Computed values

We ran DFT (PBE) on hexagonal molybdenum monocarbide [P6_3/mmc] (P = 10 GPa) and found that its volume is 10.2 Å³ per atom.